Simulation summary

With optB88-vdW//rev-vdW-DF2, we obtain for the reaction CHCHC(O)CCHC* + O* → CCHC(O)CCHC* + OH* on Mo(110) (remark: not checked against measurements) a ΔE of reaction with adsorbates at infinite separation of 0.93 eV.
With rev-vdW-DF2//r2SCAN+rVV10, we obtain for the reaction N-H* + HfI4 → N-HfI3* + HI (first ligand exchange) on β-Si3N4(0001) surface with 6.0 NH2/nm² and 6.0 NH/nm² (cell cross-section 1.50 nm² parallel to the surface) (remark: not checked against measurements) an overall reaction energy, from separated reactants to separated products of -0.14 eV, an energy change from the separated reactants to the separated products, at the energetically preferred site found of -0.83 eV, an E_rxn with the gaseous product still adsorbed, relative to the separated reactants of -0.77 eV and a desorption energy of the gaseous product of 0.64 eV.
Calculations on the reaction dmap* → CH3N(CH3)CH2C(CH3)O* + H* on Cu(111) (dmap: 1-dimethylamino-2-propoxide) with rev-vdW-DF2 (remark: not checked against measurements) yield a ΔE of reaction with adsorbates at infinite separation of 0.72 eV.
Calculations on the reaction O-H* + O-Mg(C5H5)* → (O)2Mg* + CpH (later ligand exchange; following O-H* + MgCp2 → O-Mg(C5H5)* + CpH; the grafted Mg is bonded to one O and two OH of the surface) on hydroxylated α-Al2O3(0001) with 15.3 bridging OH/nm² (cell cross-section 1.37 nm² parallel to the surface) with RPBE//r2SCAN+rVV10 (remark: not checked against measurements) yield an energy change of reaction, final state = separated products of 0.91 eV, an E_rxn, adsorbed final state, no desorption of 0.72 eV and a desorption energy of the gaseous product of 0.18 eV.
With r2SCAN+rVV10//rev-vdW-DF2, we obtain for the reaction Al(CH3)ClF* → Al(CH3)F* + Cl* on Al-terminated RuAl(100) (remark: this method puts whole depositions too far uphill) a ΔE of reaction with adsorbates at infinite separation of 0.73 eV.
With r2SCAN+rVV10//rev-vdW-DF2, we obtain for the decomposition of surface-bound CH3CH2OH to surface-bound CH2CH2OH and hydrogen adatom on Ir(111) (remark: not checked against measurements) a ΔE of reaction with adsorbates at infinite separation of -0.36 eV.
With RPBE//rev-vdW-DF2, we obtain for the reaction W((CH3)3CN)* → W* + (CH3)3CN* on Si-terminated tetragonal WSi2(112) (remark: this method puts whole depositions too far uphill) a ΔE of reaction with adsorbates at infinite separation of 1.71 eV.
Calculations on the surface reaction CH3* + O* ⟶ CH2* + OH* on the Ru(10-15) slab with rev-vdW-DF2 (remark: not checked against measurements) yield a ΔE of reaction with adsorbates at infinite separation of 0.27 eV.
With rev-vdW-DF2//r2SCAN+rVV10, we obtain for the reaction Ru(tmm)(CO)3 → Ru(tmm)(CO)2* + CO (Ru(tmm)(CO)3 = tricarbonyl(trimethylenemethane)ruthenium) on amorphous HfO2 with 6.7 OH per nm² (1.19 nm² cell) (remark: not checked against measurements; one patch of a glass that a learned potential made) an adsorbed-product state energy with respect to the isolated reactants of 0.55 eV, an energy of the separated products relative to the separated reactants of 0.84 eV and a desorption energy of the gaseous by-product of 0.29 eV.
Calculations on the reaction Ta((CH3)3CNH)N* → Ta((CH3)3CN)N* + H* on N-terminated ε-TaN(10-11) with optB88-vdW//rev-vdW-DF2 (remark: this method puts whole depositions too far uphill) yield a ΔE of reaction with adsorbates at infinite separation of -0.84 eV.
Calculations on the reaction Si-C + H2O → Si-OH + H-C of one molecule with one Si-C bond in a-SiOCN (11 at.% H, Si40O40N18C10H14 supercell) (one representative bond, r = 1.86 Å, attacked atom Si (neighbors O ×2, N ×1, C ×1), leaving atom C (neighbors H ×2, Si ×2, angles to the bond 109°/110°/112°)) with rev-vdW-DF2 on r2SCAN+rVV10 geometries (remark: the same calculation in r2SCAN+rVV10 missed its lab check on reaction energies; the glass is a bond-switching model) yield a product-state energy with the free molecule plus empty glass as the zero of energy (negative = more stable) of -0.20 eV.
With rev-vdW-DF2, we obtain for the surface step cyclo[CH(SiI)CHCHCHCH]* → (Cp)* + SiI* on the Ru/Si-terminated CsCl-type RuSi(110) surface (remark: not checked against measurements) a ΔE of reaction with adsorbates at infinite separation of 0.46 eV.
Calculations on the AlH(CH3)2F + IrF5 → Ir(CH3)F5 + AlH(CH3)F reaction with all species adsorbed on Al/Ir-terminated IrAl(110) with optB88-vdW//rev-vdW-DF2 (remark: this method puts whole depositions too far uphill; a bond is so stretched that an adsorbate may be little more than its pieces) yield a ΔE of reaction with adsorbates at infinite separation of 0.93 eV.
Calculations on *NbBr2 → *NbBr + *Br on NbSi2(10-12) (Si-terminated) with rev-vdW-DF2 (remark: this method puts whole depositions too far uphill; the surface itself rearranges) yield a ΔE of reaction with adsorbates at infinite separation of -0.02 eV.
With rev-vdW-DF2//r2SCAN+rVV10, we obtain for the reaction O-H* + hexyne → O-(hexyne·H)* (hexyne = 3-hexyne) on hydroxylated (-111) surface of monoclinic ZrO2, with 4.5 bridging OH groups per nm² (cell footprint 1.33 nm²) (remark: not checked against measurements) an adsorbed-product state energy with respect to the isolated reactants (with annealing of the surface) of -1.10 eV.
Calculations on the dissociation of adsorbed CH3CCH3 into adsorbed CH3CCH2 and H on the Co/Si-terminated CoSi(100) surface with r2SCAN+rVV10//rev-vdW-DF2 (remark: not checked against measurements; the slab's lower magnetic state isn't used) yield a ΔE of reaction with adsorbates at infinite separation of -0.08 eV.
Calculations on the reaction CH3C(C)CH2* + O* → CH3C(C)CH* + OH* on W(110) with rev-vdW-DF2 (remark: not checked against measurements) yield a ΔE of reaction with adsorbates at infinite separation of 0.73 eV.
Calculations on the decomposition of surface-bound CH3NHCH2 to surface-bound CH3NHCH and hydrogen adatom on Rh(111) with optB88-vdW//rev-vdW-DF2 (remark: not checked against measurements) yield a ΔE of reaction with adsorbates at infinite separation of -0.04 eV.
With HSE06-D3(BJ)//r2SCAN+rVV10, we obtain for the reaction H* + H* → H2(g) (recombinative desorption) with one atom from each of two neighbouring top atoms that aren't dimerised (SiH-H and GeH-H) on H/Si(001)-(2×1) (cell cross-section 2.36 nm² parallel to the surface) (remark: not checked against measurements) an energy change of reaction, final state = separated products of 0.09 eV, an E_rxn, adsorbed final state, no desorption of 0.03 eV and a desorption energy of the gaseous product of 0.06 eV.
Calculations on SiI4* dissociation to SiI3* + I* over Si-precovered, Si-terminated tetragonal MoSi2(112) (7.3 adatoms/nm²) (1.24 nm² of surface per periodic cell) with r2SCAN+rVV10//rev-vdW-DF2 (remark: not checked against measurements; the surface itself rearranges; the layer rearranges into a lower form than its reference; the search may have missed a lower arrangement of the layer) yield a ΔE of reaction with adsorbates at infinite separation of -1.57 eV.
Calculations on the loss of one N(CH3)2 ligand from Al(N(CH3)2)3Cl* to form Al(N(CH3)2)2Cl* + N(CH3)2* on the aluminum/cobalt-terminated CoAl(110) facet with optB88-vdW//rev-vdW-DF2 (remark: this method puts whole depositions too far uphill) yield a ΔE of reaction with adsorbates at infinite separation of -0.69 eV.
Calculations on the dissociation of adsorbed CH3O into adsorbed HCHO and H on the Ni/Si-terminated NiSi(111) surface with rev-vdW-DF2 (remark: not checked against measurements) yield a ΔE of reaction with adsorbates at infinite separation of -0.13 eV.
Calculations on the reaction O-H* + SiH2Cl2 → O-SiH2Cl* + HCl (first ligand exchange) on hydroxylated wurtzite ZnO(0001), with 5.6 bridging OH per nm² (1.08 nm² cell) with r2SCAN+rVV10 (remark: not checked against measurements; other bonds change too; the polar slab has an unscreened field) yield an overall reaction energy, from separated reactants to separated products of -0.56 eV.
With HSE06-D3(BJ)//r2SCAN+rVV10, we obtain for the reaction [C6H5N]H* + MoO2Cl2 → [C6H5N]MoO2Cl* + HCl at a full inhibitor layer of aniline (bound by aniline + OH* → C6H6N* + H2O; 2.7 per nm²), less one molecule per cell, on model native oxide of Mo: a-MoO3, 4.1 OH nm⁻² (cell footprint 1.46 nm²) (remark: not checked against measurements; one patch of a glass that a learned potential made) an adsorbed-product state energy with respect to the isolated reactants of 0.04 eV and an energy of the separated products relative to the separated reactants of 0.42 eV.
Calculations on the dissociation of adsorbed Mo(NH2)Br into adsorbed Mo(NH)Br and H on Mo/N-terminated β-Mo2N(001) with r2SCAN+rVV10//rev-vdW-DF2 (remark: this method puts whole depositions too far uphill; the program warned about an electronic state) yield a ΔE of reaction with adsorbates at infinite separation of -0.04 eV.
Calculations on the reaction CoCp(CO)2* + H* → Co(CO)2* + CpH* on Co(0001) with rev-vdW-DF2 (remark: this method puts whole depositions too far uphill) yield a ΔE of reaction with adsorbates at infinite separation of 0.52 eV.
With RPBE//rev-vdW-DF2, we obtain for the reaction cyclo[C(CH3)(SiCl2)CHCHCHCH]* → (MeCp)* + SiCl2* on Si-terminated PtSi(011) (axes b < a < c) (remark: not checked against measurements) a ΔE of reaction with adsorbates at infinite separation of 0.08 eV.
Calculations on SiBr3Cl* decomposition to SiBr2Cl* + Br* on the Si termination of C49-TiSi2(021) in the a < c < b cell setting with optB88-vdW//rev-vdW-DF2 (remark: not checked against measurements) yield a ΔE of reaction with adsorbates at infinite separation of -1.31 eV.
Calculations on the reaction Ru(PhEt)(Et-chd) → Ru(PhEt)* + Et-chd* (Ru(PhEt)(Et-chd) = (1-ethyl-1,4-cyclohexadiene)(ethylbenzene)ruthenium) at a full inhibitor layer of 3-hexyne (bound by hexyne → C6H9* + ½ H2; 2.8 per nm²), less one molecule per cell, on clean TiN(100) surface (cell footprint 1.78 nm²) with rev-vdW-DF2//r2SCAN+rVV10 (remark: not checked against measurements) yield an adsorbed-product state energy with respect to the isolated reactants of -1.08 eV.
With HSE06-D3(BJ)//r2SCAN+rVV10, we obtain for the reaction Ga(CH3)3(g) + H* → Ga(CH3)2* + CH4(g) (exchange with a surface group; the molecule's C atom bonds to the surface group's H atom, and the rest of the molecule stays on the surface) at a surface N adatom on H-terminated GaN(0001)-(2×2) with N adatoms (cell cross-section 1.05 nm² parallel to the surface) (remark: not checked against measurements) an overall reaction energy, from separated reactants to separated products of -0.98 eV, an E_rxn with the gaseous product still adsorbed, relative to the separated reactants of -1.27 eV and a desorption energy of the gaseous product of 0.29 eV.
With HSE06-D3(BJ)//r2SCAN+rVV10, we obtain for the etch step (*O)2SiF2 + NH3(g) → (*O)SiF2(NH2) + *OH (NH3 breaking the Si-O back bond; once the site has reacted with 1 HF) on OH-functionalized amorphous SiO2 at 4.1 OH/nm² (Si site with initial bond lengths Si-F 1.57, 1.58 Å and Si-O 1.59, 1.61 Å, breaking the 1.59 Å bond, 1.45 nm² cell) (remark: not checked against measurements; one patch of a glass that a learned potential made; one site of one small amorphous model; other bonds change too; the surface is metastable, as it has a lower form) an E_rxn (product minus isolated reactants) of -0.04 eV.
With r2SCAN+rVV10//rev-vdW-DF2, we obtain for *CH3C(CH2)N → *CH2C(CH2)N + *H on NiSi2(111) (Si-terminated) (remark: not checked against measurements) a ΔE of reaction with adsorbates at infinite separation of -0.08 eV.